Simulation summary

1. low-density a-InGaZnO$_4$ model with ρ = 5.53 g·cm⁻³, O atom (bonded to 2 In and 2 Zn; 2.67 Å from the defect) at an O vacancy holding two H (charge +2; as one H on metal and a hydroxyl; the missing O was bonded to 2 In, 1 Ga and 1 Zn; nearest metals Ga at 1.7 Å, Zn at 2.0 Å, In at 2.6 Å, In at 2.9 Å and Ga at 3.1 Å): r2SCAN (remark: such values missed their lab check; a learned potential made the glass) nuclear quadrupole coupling constant C_Q of ¹⁷O -1.78 MHz, asymmetry parameter of the nuclear quadrupole interaction 0.56